Simulation summary

c-Si, In–Co defect pair (In_Si–Coᵢ), ground-state configuration in each charge state; r²SCAN; defect relaxation volume for q = 0: 12.9 Å^3; formation energy sensitivity to equibiaxial tensile strain in the (001) plane for the defect with charge 0, ∂E_form/∂ε: -99 meV/%; minimum ∂E_form/∂ε over orientations, uniaxial tension along [110] with lateral relaxation, charge state 0: -61 meV/%; strain derivative of the defect formation energy for uniaxial stress along [110] (tensile strain positive), charge state 0, maximum over defect orientations: -32 meV/%